Formula & Symmetry & System & Method & E$_{vac}$ − E$_F$ [eV] & expt. \\
\hline
GaGd(010) & Cmcm, #63 & top layer Gd, then Ga & r²SCAN & 2.83 & - \\
Cr$_3$MgO$_{24}$S$_6$(01-12) & R3, #146 & top layer 2 O (out of 3 O), then O & r²SCAN & 8.02 & - \\
vasilite (Pd$_{16}$S$_7$) & - & (100)-oriented surface, top layer 2 S (out of 3 S), then 2 Pd & r²SCAN & 5.34 & - \\
AlNiU(11-21) & P-62m, #189 & top layer Al, then Ni & r²SCAN & 3.82 & - \\
Sr2Pd3CuSn4 & P-4m2 & (100) surface, ending in SrPd2Sn2 over SrPdCuSn2 & r²SCAN & 3.90 & - \\
Co$_2$GeMn(111) & Fm-3m, #225 & top layer Co, then Ge & r²SCAN & 3.74 & - \\
MoN(100) & Pnma, #62 & top layer N, then 2 Mo & r²SCAN & 5.30 & MoN (phase not stated): work function = 5.33 eV (capacitor top electrode material) \\
Mn3Co4Ga & I4/mmm & (101) surface, ending in half a plane of Co over Ga & r²SCAN & 4.58 & - \\
NiP$_2$W(0001) & P6$_3$/mmc, #194 & top layer P, then W & r²SCAN & 5.74 & - \\
InRu$_2$Y$_6$(101) & Immm, #71 & top layer In, then Ru & r²SCAN & 3.94 & - \\
CaCo$_2$GeSi(101) & I4mm, #107 & top layer Co, then Ge & r²SCAN & 4.90 & - \\
Ir3Si7 & Im-3m & (110) surface, ending in Si over IrSi2 & r²SCAN & 4.75 & - \\
MgYZn(10-10) & P-62m, #189 & top layer MgYZn, then Mg & r²SCAN & 3.51 & - \\
Bi$_2$Pb$_2$Te$_5$(10-11) & P-3m1, #164 & top layer Te, then Te and Pb & r2SCAN+rVV10 & 4.38 & - \\
Ga$_3$Rh$_2$Sc$_2$(010) & C2/m, #12 & top layer Ga3Rh2Sc2, then Ga3Rh2Sc2 & r²SCAN & 4.26 & - \\
V5SiC2 & I4/mcm & (001) surface, ending in 2 V over VC2 & r²SCAN & 4.34 & - \\
InLa$_2$Pd$_2$(110) & P4/mbm, #127 & top layer half a layer of Pd, then La & r²SCAN & 3.22 & - \\
Ir$_2$Y$_3$(101) & I4/mcm, #140 & top layer Y$_2$Ir, then Y & r²SCAN & 2.92 & - \\
GdPtSb & F-43m & (100) surface, ending in Pt over GdSb & r²SCAN & 3.89 & - \\
GeRh$_3$Y$_2$(10-11) & R-3m, #166 & top layer Y, then Rh$_2$Ge & r²SCAN & 2.27 & - \\
Co$_2$GaHf(111) & Fm-3m, #225 & top layer half a layer of Hf, then Co & r²SCAN & 3.19 & - \\
Ca$_4$Ni$_2$Zn$_3$(010) & C2/m, #12 & top layer Ca$_4$Ni$_2$Zn$_3$, then Ca$_4$Ni$_2$Zn$_3$ & r²SCAN & 3.00 & - \\
MnN(010) & Pmmn, #59 & top layer N, then Mn & r²SCAN & 4.75 & - \\
Y2Ni2Ga & Immm & (001) surface, ending in Y over Ni2Ga & r²SCAN & 2.40 & - \\
C$_4$Hf$_3$Ta(0001) & R-3m, #166 & top layer Hf, then C, Hf, C and Hf & r²SCAN & 4.78 & - \\
La4Os6O19 & I23 & (110) surface, ending in O over Os & r²SCAN & 3.98 & - \\
orthorhombic Pd$_{4}$BaB (001) surface & Pnma & terminated by Pd over Ba & r²SCAN & 2.90 & - \\
Zr5Pb3Se & P63/mcm & (10-10) surface, ending in Zr over Zr and Pb & r²SCAN & 3.67 & - \\
Au$_2$Ga$_4$Sc$_3$(001) & C2/m, #12 & top layer Ga, then Sc & r²SCAN & 4.14 & - \\
Fe$_3$Ga$_2$Mn$_3$(001) & Pmmm, #47 & top layer MnFe, then MnGa & r²SCAN & 4.27 & - \\
Ca$_2$GaZn$_3$(010) & Cm, #8 & top layer Ca2GaZn3, then Ca2GaZn3 & r²SCAN & 3.64 & - \\
NbSe$_2$Sn(10-11) & P6$_3$/mmc, #194 & top layer half a layer of Se, then Se and Nb & r²SCAN & 4.40 & - \\